Simulation summary

formula, symmetry, system, functional, remark, most positive stable charge state [e], lowest stable net charge [e]
CuAu-ordered GaAlAs2, P-4m2, "Li on Al's site, an ordered alloy", DD-RSH-CAM, a further charge may be stable, 0.00, -2
zinc-blende GaAs, F-43m, P on Ga's site, HSE06, -, 2, 0.00